Calculated properties

## elemental ruthenium (Ru) (P63/mmc), pair of substitutional aluminum (replacing ruthenium) and interstitial boron atoms, supercell of 96 sites, pair distance 4.51 Å, 1 shared host neighbour, B with 6 neighbouring Ru
PBEsol on rescaled r²SCAN geometries results
remark: not checked against measurements; the interaction reaches far, so further shells and periodic images may matter
binding energy (positive if they attract): 0.079 eV

## Mo (Im-3m), Al-P pair (Al on Mo's site and P on Mo's site), 108-site supercell, 3.23 Å apart, on lattice sites 3.15 Å apart, sharing 4 host neighbours
DFT-r2SCAN results
remark: this method missed its lab check on indium's pairs in Cu and Ag
binding energy (positive if they attract): -0.162 eV